Computed values

* monoclinic HfO2 (P21/c), Mg on Hf's site next to Ti on Hf's site, charge -1, spin 1/2, about C1 symmetry, nucleus: O with 3 Hf at 2.05 to 2.19 Å, 2.61 Å from the atom with the most spin: DD-PBE0 on HSE06 geometries (remark: this charge is never the stable one; the sign means little, as η is near 1) nuclear quadrupole coupling constant of ¹⁷O 1.54 MHz
* alpha-Al2O3, Os_Al, charge +1, spin 1, about C1 symmetry, nucleus: O with 3 Al at 1.85 to 2.00 Å and 1 Os at 1.98 Å, 1.98 Å from the atom with the most spin: r2SCAN on HSE06 geometries (remark: not fully relaxed) nuclear quadrupole coupling constant of ¹⁷O -3.60 MHz, Voronoi atomic spin population ρ 0.080 electrons
* m-ZrO2, Nb_Zr–O_i complex, charge 0, spin 1/2, about C1 symmetry, nucleus: O with 2 O at 2.03 to 2.31 Å and 3 Zr at 2.12 to 2.36 Å, part of the defect and with the most spin: r2SCAN on HSE06 geometries (remark: this charge is never the stable one) nuclear quadrupole coupling constant of ¹⁷O -7.78 MHz, Voronoi atomic spin population ρ 0.562 electrons